DFT results

At the MS-PBEl level, SnIn3Cu4 in Pmm2, no. 25 shows a D(E) averaged from about 0.4 eV below to about 0.4 eV above EF of 0.312 states/eV per atom.
According to hybrid DFT (HSE06), Fe substituting for Ru (Fe(Ru)) in AlRu2Si in P4/mmm, no. 123 (site fraction 1/16) has a D(E) averaged from about 0.4 eV below to about 0.4 eV above EF of 0.275 states/eV per atom.
According to hybrid DFT (HSE06), Al4Co6Rh3Ag3 in Cm, no. 8 has a D(E) averaged from about 0.4 eV below to about 0.4 eV above EF of 0.250 states/eV per atom, a spin polarization near the Fermi level of -7.52 % and a largest local magnetic moment (spin contribution) of 2.233 Bohr magnetons.
According to vdW-DF2, Li substituting for Ca (Li(Ca)) in CaBa7 in Fm-3m, no. 225 (site fraction 1/4) has a D(E) averaged from about 0.4 eV below to about 0.4 eV above EF of 1.343 states/eV per atom.
According to DFT (r2SCAN), a neutral Cu-on-Al antisite (Cu(Al)) (next to 3 Cu) in Al3CuY3 in P-1, no. 2 (periodic cell with 28 atoms) has a D(E) averaged from about 0.4 eV below to about 0.4 eV above EF of 0.755 states/eV per atom.
According to DFT (LDA), Ta substituting for Mo (Ta(Mo)) (site 1 of 2) in VMo2TiS8 in P3m1, no. 156 (site fraction 1/6) has a D(E) averaged from about 0.4 eV below to about 0.4 eV above EF of 0.383 states/eV per atom, a spin polarization near the Fermi level of -6.73 %, a net spin magnetisation per cell of 2.072 Bohr magnetons and a largest local magnetic moment (spin contribution) of 0.677 Bohr magnetons.
At the r2SCAN+SOC level, Pd3Ru3Ta2 in Pmmm, no. 47 shows a D(E) averaged from about 0.4 eV below to about 0.4 eV above EF of 0.674 states/eV per atom.
At the DFT-PBEsol level, Mn substituting for Ni (Mn(Ni)) in InNi2O4 in I4_1/amd, no. 141 (site fraction 1/8) shows a D(E) averaged from about 0.4 eV below to about 0.4 eV above EF of 0.360 states/eV per atom, a spin polarization near the Fermi level of 48.26 %, a net spin magnetisation per cell of 14.99 Bohr magnetons and a largest local magnetic moment (spin contribution) of 2.666 Bohr magnetons.